First-principles data

| Compound | Space group | Case | Method | Remark | Electron effective mass [m0] |
|---|---|---|---|---|---|
| Ag1 Cl4 Sb1 | C2/m, monoclinic | (100) biaxial strain, ε = +3% | PBE+D3(BJ) | doubtful | 0.81 |